DFT results

SiOCH model surface of methylated a-SiO$_{2}$ (2.8 Si-CH$_{3}$/nm², 1.4 OH/nm²), NH3 adsorbed on a full inhibitor layer of (dimethylamino)trimethylsilane (bound by SiMe3(NMe2) + H* → SiC3H9* + C2H7N; 0.7 per nm²), A = 1.45 nm² per cell / transition-state theory on ωB97M-V//r²SCAN+rVV10 (remark: r2SCAN+rVV10 missed its lab check on layers' densities and losses; one patch of a glass that a learned potential made; the slab may have a lower form) / Arrhenius activation energy of molecular desorption (250 °C) 0.25 eV / log10 of the rate constant of molecular desorption in s⁻¹ (150 °C) 11.1 / log10 of the rate constant of molecular desorption in s⁻¹ (250 °C) 11.7 / log10 of the rate constant of molecular desorption in s⁻¹ (350 °C) 12.0 / log10 of the rate constant of molecular desorption in s⁻¹ (450 °C) 12.3